Simulation summary

[PBEsol on HSE06 geometries] bixbyite In2O3, O_i–O_i complex, charge +1, spin 1/2, about C1 symmetry, nucleus: In with 6 O at 2.09 to 2.23 Å, 2.2 Å from the atom with the most spin: indium-115 quadrupole coupling constant eQV_zz/h = 202 MHz, Voronoi atomic spin population ρ = -0.002 electrons
[HSE06+rVV10 on r2SCAN+rVV10 geometries] Cr single atom on defective free-standing 1H-WSe2 monolayer with a seven-atom vacancy (1 W + its 6 Se neighbours) (remark: the same calculation in r2SCAN+rVV10 missed its lab check; the empty opening is metastable): −ΔE_ads at the most stable site, relative to the free atom = 4.66 eV, ΔE at the most stable site, relative to an adatom on the defect-free sheet = -3.91 eV
[harmonic transition-state theory on rev-vdW-DF2] dissociation of an adsorbed C6 chain into 2 adsorbed CCC fragments on the Al-terminated RuAl(100) surface, chain-C6: a chain of bare carbon atoms (remark: this method missed its lab check on barriers): log10 k_fwd (s⁻¹) at 200 °C = -5.9, log10 k_fwd (s⁻¹) at 300 °C = -2.9, log10 k_fwd (s⁻¹) at 400 °C = -0.7, log10 of the backward rate constant in site⁻¹ s⁻¹ at 300 °C and unit coverages = 8.7
[TASK on r2SCAN+rVV10 geometries] shorted parallel-plate capacitor made of (0001)-oriented WZ Al0.67Sc0.33N and (111)-oriented, niobium-terminated NbN electrodes, 8 cation planes thick, ordered alloy with zigzag chains of the rarer cation, rock-salt NbN strained to fit the film, abrupt single-domain model (remark: the same calculation in HSE06 missed its lab check; the electrode is strained by up to 5.0%): electron Schottky barrier height with polarization pointing away from the interface = 1.27 eV, Φ_n (P pointing toward the interface) = 0.63 eV, hole SBH at the interface on the tail side of the polarization vector = 2.48 eV, φ_Bp at the interface where P points from the film into the electrode = 3.13 eV
[harmonic transition-state theory on RPBE//rev-vdW-DF2] reaction Sc(Me-amd)3* → Sc(Me-amd)2* + Me-amd* on Al/Sc-terminated Al3Sc(111), Me-amd: N,N'-dimethylacetamidinate (remark: the reactant is unbound in this method, so this means little): log10 k_fwd (s⁻¹) at 200 °C = 10.6, log10 k_fwd (s⁻¹) at 300 °C = 10.9, log10 k_fwd (s⁻¹) at 400 °C = 11.1
[LAK on r2SCAN geometries] amorphous InGaZnO4 cooled from the melt at 270 K/ps, O atom (bonded to 1 In and 2 Zn; 3.49 Å from the defect) at interstitial H (charge +1; as a hydroxyl; nearest metals In at 2.4 Å, In at 2.6 Å, Zn at 2.8 Å, Zn at 2.8 Å and Ga at 2.8 Å) (remark: such values missed their lab check; a learned potential made the glass): ¹⁷O NMR quadrupolar coupling parameter C_Q = 2.39 MHz
[HSE06 on r2SCAN geometries] a-In–Ga–Zn–O with cation ratio In:Ga:Zn = 2:1:2, Zn atom (bonded to 4 O; 3.47 Å from the defect) at an O vacancy holding two H (charge +2; as one H on metal and a hydroxyl; the missing O was bonded to 2 In and 2 Zn; nearest metals In at 2.2 Å, In at 2.6 Å, Zn at 2.7 Å, Zn at 3.0 Å and In at 3.8 Å) (remark: such values missed their lab check; a learned potential made the glass; the structure isn't a minimum in HSE06; the sign means little, as η is near 1): ⁶⁷Zn quadrupolar coupling constant C_Q = -28.3 MHz
[HISS] V_O with added S near the a-Al2O3/a-InGa3Zn2O8 interface, 0.3 Å into the amorphous InGa3Zn2O8 from interface 1 (remark: one site in one model; includes a wider rearrangement of the stack; the same calculation in HSE06 missed its lab check): +2/0 CTL referenced to the VBM of amorphous InGa3Zn2O8 = 2.34 eV
[scalar-relativistic CCSD(T)] an isolated pair of neutral O and W atoms, lowest electronic state found, relative to the separate atoms (remark: not checked against measurements; lacks spin-orbit coupling, which matters here): two-body interaction energy at 1.4 Å separation = -3.940 eV, two-body interaction energy at 1.5 Å separation = -6.276 eV
[transition-state theory on optB88-vdW//r2SCAN+rVV10] clean tungsten (110) surface, Mo(CO)6 adsorbed on a full inhibitor layer of butanal (bound by butanal → C4H7O* + ½ H2; 4.0 per nm²), 1.48 nm² cell (remark: not checked against measurements; with estimated vibrations): common logarithm of k_des in s⁻¹ for the molecularly adsorbed species leaving intact at 150 °C = 11.5, common logarithm of k_des in s⁻¹ for the molecularly adsorbed species leaving intact at 250 °C = 12.5, common logarithm of k_des in s⁻¹ for the molecularly adsorbed species leaving intact at 350 °C = 13.1
[r2SCAN+rVV10//rev-vdW-DF2] AlH adsorbed on the Al-terminated Al3Ta(110) surface (remark: the same calculation in rev-vdW-DF2 missed its lab check): formation energy referenced to solid aluminum and H2 gas = 0.55 eV
[RPBE ΔSCF on r2SCAN+rVV10 geometries] Ru(0001) slab with an ordered (2×2) overlayer of O adatoms in threefold hcp positions (¼ monolayer), Xe atom (bonded to Ru of the surface) of reacted XeF2 (split into Xe (on Ru) and 2 × F (on Ru)), coverage 0.99 per nm² (remark: not checked against measurements; other products may be lower): xenon 3d5/2 core-electron binding energy shift (ΔCEBE) from Xe bonded to 2 F in gaseous XeF2, after addition of the work function of the surface without adsorbate = -4.45 eV
[DD-PBE0 + transition-state theory with r2SCAN prefactors] interstitial H in amorphous In-Ga oxide (In:Ga = 1:5), mean over sites (remark: a learned potential made the glass; not checked against measurements; a larger cell would probably lower r2SCAN's barrier at some sites): log₁₀ Γ (Γ in s⁻¹), minimum-barrier hop from metal-bonded H to hydroxyl, charge -1, T = 100 °C = -2.9, log₁₀ Γ (Γ in s⁻¹), minimum-barrier hop from metal-bonded H to hydroxyl, charge -1, T = 250 °C = 1.8, log₁₀ Γ (Γ in s⁻¹), minimum-barrier hop from metal-bonded H to hydroxyl, charge -1, T = 400 °C = 4.4
[RPBE//rev-vdW-DF2] elementary step CH2COH* + * → CHCOH* + H* on Rh(111) (remark: not checked against measurements): ΔE_r (each adsorbed species calculated separately) = -0.33 eV
[rev-vdW-DF2//r2SCAN+rVV10] adsorbate-free Co(0001), reaction aniline → NHPh* + H* (dissociative adsorption), 0.84 nm² cell (remark: r2SCAN+rVV10 missed its lab check on barriers): energy barrier measured from the adsorbed state = 0.84 eV, transition-state energy relative to the separated reactants = -0.98 eV, reverse barrier height E_b,rev = 0.44 eV, energetic span of the reaction path (largest rise from any state to a later one) = 0.84 eV
[PBEsol] individual Ti atom on the (100) surface of Cu, unreacted with the surface (remark: the same calculation in r2SCAN+rVV10 missed its lab check): adatom binding energy E_b, free-atom reference (positive = bound) = 4.13 eV
[DD-PBE0 on HSE06 geometries] quartz (SiO2) in No. 154, As_Si–P_Si complex, charge +1, spin 1/2, about C1 symmetry, nucleus: As with 4 O at 1.72 to 2.01 Å, part of the defect and with the most spin (remark: this charge is never the stable one; the isotropic part lacks core polarization): A_iso(⁷⁵As) = 4660 MHz, ⁷⁵As anisotropic hyperfine constant b (A∥ = a + 2b) = 105 MHz
[PBEsol on rescaled r2SCAN geometries] cubic Ag in No. 225, freestanding 3.08-nm-thick (111)-oriented thin film, 13 atomic layers, 300 K, current along [10-1] (remark: not checked against measurements): ballistic conductance per unit width G/W = 36.0 G₀/nm, ballistic Landauer conductance per cross-sectional area G/A = 0.918 ×10¹⁵ S/m², bulk-normalized ballistic conductance per area = 0.992, σ/σ_bulk (same constant τ) = 0.939
[r2SCAN on r2SCAN+rVV10 geometries] substrate-free ZrO2 film with a thickness of 8 cation layers, cut parallel to the (110) plane of the polar Pca21 crystal, polar axis c, bare (remark: not checked against measurements): surface formation energy (mean of both faces) = 1.65 J/m2, energy with respect to the bulk monoclinic (P21/c) phase = 529.5 meV per cation, energy of the parent bulk crystal relative to the bulk monoclinic (P21/c) phase = 50.0 meV per cation, abs(E_vac(top face) − E_vac(bottom face)) = 0.00 eV
[PBEsol (partly with r2SCAN force constants) + T-matrix and Boltzmann transport] zinc-blende AlP in No. 216, Sb_Al defect, charge +2, no free-carrier scattering, 1e20 defects/cm³ (remark: the same calculation in r2SCAN missed its lab check on dopants that give free carriers; the defect's scattering is probably a little low): average phonon-defect scattering rate at 1 THz due to force-constant changes only = 0.031 ns⁻¹, average phonon-defect scattering rate at 1.5 THz due to force-constant changes only = 0.22 ns⁻¹, average phonon-defect scattering rate at 2 THz due to force-constant changes only = 0.80 ns⁻¹, average phonon-defect scattering rate at 3 THz due to force-constant changes only = 13 ns⁻¹, average phonon-defect scattering rate at 4 THz due to force-constant changes only = 52 ns⁻¹, average phonon-defect scattering rate at 6 THz due to force-constant changes only = 19 ns⁻¹
[r2SCAN + defect scattering theory] orthorhombic TiSi2 in No. 63, Va_Si defect, the 4c Si site whose nearest neighbor is Si at 2.51 Å (remark: not checked against measurements): Δρ_0,avg/c in the dilute limit = 42.3 μΩ cm per at.%, a-axis residual resistivity per atomic percent in the dilute limit = 19.2 μΩ cm per at.%, Δρ_0,b/c in the dilute limit = 89.6 μΩ cm per at.%, c-axis residual resistivity per atomic percent in the dilute limit = 18.0 μΩ cm per at.%
[r²SCAN] substitutional F on the O site in amorphous In-Ga-O (In:Ga = 1:1), at an O site originally bonded to Ga at 1.88 Å, Ga at 1.93 Å, In at 2.17 Å (remark: a learned potential made the glass; not checked against measurements; one site in one model; includes a lasting rearrangement of the glass): V_O filling energy per ½F2 (charge 0 vacant, +1 occupied, ε_F at the CBM, negative if energy is released) = -5.31 eV, V_O filling energy per ½F2 (charge +2 vacant, +1 occupied, ε_F at the CBM, negative if energy is released) = -4.17 eV
[r²SCAN] Co-for-Si substitution at the CSL interface of B20 CoSi(001) and TiN(111) (Ti-terminated), one antisite atom per 1.15 nm², matched at 6:15 surface cells, rotated by 0°, TiN strained by 1.5% and -2.4% (remark: not checked against measurements; an idealized interface, with no sites tried inside the TiN; the host has moments that may be an artifact; the interface was relaxed in a higher electronic state): solute binding energy at the most stable site relative to a substitutional site in bulk CoSi, negative if bound = -0.91 eV
[HSE06] wurtzite AlN in P63mc, Fe on Al's site, in its lowest form at each charge (remark: not checked against measurements): lowest eigenvalue of the elastic dipole tensor in charge state 0 (positive for lattice expansion) = 3.3 eV, intermediate principal elastic dipole component, charge 0 (sign convention: positive = expansive) = 3.7 eV, elastic dipole tensor, max. principal value (q = 0, > 0 for expansion) = 3.7 eV